First-principles data

amorphous SiO2 with 4.1 OH per nm², band of the twist of CH2 bonded to two C (mixed with the rock of CH3 bonded to C; bend of CH bonded to two C and Ru; one mode per cell) at the reacting site before the step O-H* + O-Ru(EtCp)* → (O)2Ru* + EtCpH (earlier: Ru(EtCp)(dmpd) binds at O-H and loses dmpd as Hdmpd; dmpd = 2,4-dimethylpentadienyl), 1.5 nm² cell by DFT (PBEsol) (remark: not checked against measurements; one small patch, and a learned potential made the glass; rough, from few k-points) => in-plane IR intensity per cell (x + y) 3.3 km/mol